When zinc-blende GaSb [F4̄3m] is calculated with HSE06 with spin-orbit coupling, the offset of the lowest direct bandgap above the fundamental bandgap (HSE06 hybrid functional with spin–orbit interaction) is 0.00 eV and the SOC-induced band gap narrowing (HSE06) is 0.24 eV. We ran r2SCAN meta-GGA on the (112) surface of LaRhIn2 [Cmcm] and found that its surface energy is 0.9 J/m2. When Cs₂KGaF₆ [Fm3̄m] is calculated with r²SCAN+rVV10, the density ρ is 4.60 g/cc, the E_hull (compound itself excluded from the hull) is -42 meV atom⁻¹ and the E_coh is 4.23 eV/atom. We ran r2SCAN meta-GGA on a neutral oxygen-site vacancy (V_O) in LaNiO₃ [Pnma] and found that its change in net magnetic moment per vacancy is 1.99 μB. We ran r2SCAN meta-GGA on the (221) NbRu₂Be surface [Fm3̄m] and found that its work function Φ is 4.3 eV. When the (102) NiPtAl₂ surface [P4/mmm] (no spin) is calculated with r2SCAN meta-GGA, the work function Φ is 4.8 eV. We ran r²SCAN+rVV10 on CsTl₃Bi₂ [C2/m] and found that its modulus of elasticity in shear is 7 GPa and its E is 20 GPa. We ran derived from a search for surface states (r²SCAN+rVV10) on Ag₂Al₂Se₃S [C2] (remark: may differ on a face or cut of like energy) and found that its fraction of the bulk semilocal band gap retained at the surface is 90 %. When the (010) RuTlSn₄ surface [Cmcm] is calculated with RPBE (remark: relaxed again to an a axis 6% longer than its try's), the RPBE adsorption energy of O is 0.74 eV, the E_ads of CO (RPBE) is -0.02 eV and the RPBE adsorption energy difference ΔE_O − ΔE_CO is 0.77 eV. We ran r²SCAN+rVV10 on Be₂TeSe [P4̄m2] and found that its modulus of elasticity in shear is 49 GPa and its E is 119 GPa. We ran r²SCAN+rVV10 on NaP₅ [Pnma] and found that its enthalpy of formation is -0.2 eV/atom. When the (010) Ga₂AlAsSe₃ surface [Cm] is calculated with r²SCAN+rVV10, the ionisation energy I at the semilocal level is 5.63 eV and the electron affinity χ from a semilocal functional is 4.47 eV. When CuNbO₃F [P1̄] is calculated with r2SCAN meta-GGA, the computed E_gap is 1.2 eV. When FePd₂Se₂ [Ibam] is calculated with r2SCAN meta-GGA, the enthalpy of formation is -0.3 eV/atom. We ran r2SCAN meta-GGA on boron at an interstitial site (Bᵢ) in Ti₈GeSi₇ [P1̄] and found that its single-atom boron binding energy in the host is -1.24 eV, its ΔV on adding one B atom is 6.9 Å³ and its total magnetic moment of the cell with one extra B atom relative to the pristine cell is 0.00 μB. We ran r2SCAN meta-GGA on the (201) SrCaTi₂O₆ surface [Cmcm] and found that its surface energy is 1.2 J/m2. We ran r2SCAN meta-GGA on the (110) beta-MgMoO₄ surface and found that its surface energy is 0.3 J/m2. We ran r²SCAN+rVV10 on the (103) Sn₃Si surface [P4̄m2] and found that its surface energy is 0.8 J/m2. We ran r2SCAN meta-GGA on Al₁₅Sn₈TcO₃₂ [P1] and found that its magnetization M is 0.1 μB/atom. When the (101̄0) Fe₃Al₂Ge surface [P6₃/mmc] is calculated with r²SCAN+rVV10, the work function Φ is 4.7 eV. When anti-Th3P4-type Gd₄Bi₃ is calculated with r²SCAN+rVV10, the magnetization M is 4.4 μB/atom. When Na2Ag4In3 [P-3m1] is calculated with r2SCAN meta-GGA, the magnetization M is 0.0 μB/atom. When normal spinel MgIn₂S₄ is calculated with r²SCAN+rVV10, the density ρ is 4.08 g/cc, the E_hull (compound itself excluded from the hull) is -10 meV atom⁻¹ and the E_coh is 3.82 eV/atom. When it is measured, the density is 4.132 g/cm³ (spinel, X-ray density). When Cd₃BeSe₄ [I4̄2m] is calculated with r2SCAN meta-GGA, the density ρ is 5.42 g/cc, the E_hull (compound itself excluded from the hull) is 24 meV atom⁻¹ and the E_coh is 2.92 eV/atom. We ran r²SCAN+rVV10 on the (100) BaIrAl₃ surface [Imma] and found that its work function Φ is 3.3 eV. We ran DD-RSH-CAM, as a correction to r²SCAN on the (010) surface of Mg2ZnS3 [Cc] and found that its electron affinity (EA) from the DD-RSH-CAM hybrid functional is 2.68 eV and its IP (DD-RSH-CAM, most stable surface) is 7.70 eV. We ran r²SCAN+U on KFeO₂ [Immm] and found that its density ρ is 3.17 g/cc and its E_hull (compound itself excluded from the hull) is 126 meV atom⁻¹. When Ga₂AlAsTe₃ [Cm] is calculated with r²SCAN+rVV10, the bulk modulus K is 44 GPa. We ran r2SCAN meta-GGA on the (311̄) SrCd₃O₄ surface [C2/m] and found that its IP is 4.6 eV. We ran r2SCAN meta-GGA on B2 FeCo [Pm3̄m] and found that its maximum local moment m_max is 3.10 μB, its μ0M is 2.46 T, its modulus of the electron spin polarization P(EF) is 18 % and its energy gain of the FM state over the most stable alternative spin configuration is 338 meV per magnetic atom. Experiment gives FeCo (Pm-3m) an ordered moment of 2.9 μB (for Fe) and a saturation magnetisation of 2.433 T (wairauite). We ran HSE06 hybrid DFT on Ag₂Cr₂O₇ [P1̄] and found that its computed E_gap is 2.5 eV. When Ag2MgSiS4 [I-4] is calculated with r2SCAN meta-GGA, the computed E_gap is 2.3 eV.